Calculated properties

Crystal & Space group & Case & Theory & Remark & Result \\
\hline
Bi$_2$O$_2$Se & I4/mmm & Se-site I (I$_{Se}$), on 1 of 5 sublattice sites & GGA-PBEsol & - & lattice constant a 3.903 Å; lattice constant c 12.34 Å; mean distance from the doped site to its 20 nearest neighbours 3.590 Å; change in volume per atom 3.072 % \\
AgAl$_2$Ga$_4$Hf$_4$Zn & P$\bar{1}$ & - & GGA-PBE & doubtful: it includes the strain energy of another functional's geometry & energy of mixing from Hf4AgZnAl6 and Hf4AgZnGa6 in the C2/m structure -11.07 meV/atom \\
Ga$_3$SSe$_2$ & Cm & neutral S-site vacancy (V$_{S}$) (site 1 of 2), 36-site supercell & PBE+D3 & - & calculated widest gap near the Fermi level 0.389 eV; calculated gap between filled and empty levels 0.389 eV \\
MoSSe & P3m1 & neutral S-site vacancy (V$_{S}$) (site 2 of 4), 36-atom cell, μ$_i$ = μ$_i$(pure element) & PBE+D3(BJ) & - & formation energy 3.43 eV \\
CdMnTe$_2$ (cadmium manganese telluride) & Cm & Te-site Br (Br$_{Te}$) (next to 1 Cd and 3 Mn), on 1 of 16 sublattice sites & GGA-PBEsol & - & lattice constant a 7.679 Å; lattice constant b 4.494 Å; lattice constant c 7.752 Å; mean distance from the doped site to its 4 nearest neighbours 2.806 Å; change in volume per atom -0.335 % \\
NPTaTi & I$\bar{4}$m2 & - & r2SCAN+rVV10 & doubtful: it includes the strain energy of another functional's geometry & energy of mixing from TaTiN2 and TaTiP2 in the P4/mmm structure 314.6 meV/atom \\
ordered Sn$_{0.5}$Ge$_{0.5}$ & P$\bar{3}$m1 & neutral Ge-site vacancy (V$_{Ge}$) (next to 1 Ge and 3 Sn), 32-atom simulation cell, Ge-rich chemical potentials & SevenNet-0 (machine-learned potential) & - & formation energy 0.73 eV \\
CGeSi & P3m1 & (11$\bar{2}$0)-oriented surface, 9.9 Å slab & GGA-PBEsol & - & mean distance to the nearest neighbour 1.972 Å; distance between the film's outermost nuclei 10.16 Å; shortest distance between two atoms 1.815 Å \\